Computed values

r2SCAN+D3(BJ) run on laitakarite (Bi4Se2S), at 3 GPa finished: lowest optical-branch frequency at the BZ center (negative for an imaginary mode) = 31.00 cm^-1
HISS+SOC run on Li2 O4 P1 Tl1 (space group I-42m, no. 121) finished: lowest optical-branch frequency at the BZ center (negative for an imaginary mode) = 45.11 cm^-1
MACE-MPA-0 (machine-learned potential) run on B1 Ca1 Mg2 N3 (space group P63/mmc, no. 194) finished: lowest optical-branch frequency at the BZ center (negative for an imaginary mode) = 62.63 cm^-1
optPBE-vdW run on Ni1 Ru1 Sc1 Zn1 (space group Pmmm, no. 47) finished: lowest optical-branch frequency at the BZ center (negative for an imaginary mode) = 117.1 cm^-1
PET-OMat-S (machine-learned potential) run on Cl5 Rb2 Sc1 (space group P4/mmm, no. 123) finished: lowest optical-branch frequency at the BZ center (negative for an imaginary mode) = 27.63 cm^-1
r2SCAN+D3(BJ) run on GaI (space group C2/m) finished: lowest optical-branch frequency at the BZ center (negative for an imaginary mode) = 14.95 cm^-1
r2SCAN meta-GGA run on Nb1 Sb1 Zr1 (space group I4/mmm, no. 139), (100) in-plane biaxial strain of +2% finished: lowest optical-branch frequency at the BZ center (negative for an imaginary mode) = 81.41 cm^-1
PET-OMAD-S (machine-learned potential) run on Ir7 Ru1 (space group Fm-3m, no. 225) finished: lowest optical-branch frequency at the BZ center (negative for an imaginary mode) = 119.3 cm^-1
HISS run on In1 Lu1 Se2 (space group R3m, no. 160), (0001) in-plane biaxial strain of -0.5% finished: lowest optical-branch frequency at the BZ center (negative for an imaginary mode) = 38.44 cm^-1
HISS run on Cd1 O6 Sn2 Zn1 (space group R3, no. 146), keeping the CoZnSn2O6 lattice finished: lowest optical-branch frequency at the BZ center (negative for an imaginary mode) = 133.1 cm^-1
DFT (PBEsol) run on LiBiTi2O6 (space group Pmm2) finished: lowest optical-branch frequency at the BZ center (negative for an imaginary mode) = 71.01 cm^-1, orientationally averaged electronic relative permittivity ε_r,∞ = 5.216, long-wavelength index of refraction (isotropic average) = 2.284
PET-OMAD-S (machine-learned potential) run on Ge1 Si3 V1 W1 (space group Cm, no. 8) finished: lowest optical-branch frequency at the BZ center (negative for an imaginary mode) = 166.5 cm^-1
DFT (PBEsol) run on Hf1 O6 Pb2 Zr1 (space group P1, no. 1) finished: lowest optical-branch frequency at the BZ center (negative for an imaginary mode) = 24.50 cm^-1
PET-OMat-S (machine-learned potential) run on Hf1 N3 Ti1 V1 (space group Imm2, no. 44) finished: lowest optical-branch frequency at the BZ center (negative for an imaginary mode) = 124.3 cm^-1
r2SCAN meta-GGA run on HfV2C2 (space group R-3m) finished: lowest optical-branch frequency at the BZ center (negative for an imaginary mode) = 141.6 cm^-1
r2SCAN+D3(BJ) run on MoSTe (space group Cm), +1.5% uniaxial strain along [010] finished: lowest optical-branch frequency at the BZ center (negative for an imaginary mode) = 81.65 cm^-1
HSE06 hybrid DFT run on Cs2TiSe3 (space group Cmcm), on the lattice of Cs2ZrSe3 finished: lowest optical-branch frequency at the BZ center (negative for an imaginary mode) = 19.36 cm^-1
DFT (PBEsol) run on Ca1 La2 Te3 (space group P-3m1, no. 164), +1.8% shear deformation between [0001] and [1-100] finished: lowest optical-branch frequency at the BZ center (negative for an imaginary mode) = 71.63 cm^-1
r2SCAN+D3(BJ)-ATM run on As2 Ca2 Sr1 (space group P-3m1, no. 164), (0001) in-plane biaxial strain of +2.4% finished: lowest optical-branch frequency at the BZ center (negative for an imaginary mode) = 100.7 cm^-1, orientationally averaged electronic relative permittivity ε_r,∞ = 6.584, long-wavelength index of refraction (isotropic average) = 2.566, optical anisotropy Δn (n_e − n_o) = 0.093
MACE-MPA-0 (machine-learned potential) run on Rb2PbSe2O8 (space group R-3m) finished: lowest optical-branch frequency at the BZ center (negative for an imaginary mode) = 16.90 cm^-1
r2SCAN meta-GGA run on Cu1 Ge1 Y1 (space group P63mc, no. 186), keeping the CuYSn lattice finished: lowest optical-branch frequency at the BZ center (negative for an imaginary mode) = 76.48 cm^-1
HSE06 hybrid DFT run on Cd3BeSeTe3 (space group Pmm2), on the lattice of Hg3BeSeTe3 finished: lowest optical-branch frequency at the BZ center (negative for an imaginary mode) = 40.00 cm^-1
r2SCAN meta-GGA run on ordered Sn0.5Si0.5O2 (space group I-4, no. 82), at 5 GPa finished: lowest optical-branch frequency at the BZ center (negative for an imaginary mode) = 134.0 cm^-1
r2SCAN meta-GGA run on Ge1 O6 Ru2 (space group P-31m, no. 162), keeping the PbRu2O6 lattice finished: lowest optical-branch frequency at the BZ center (negative for an imaginary mode) = -222.6 cm^-1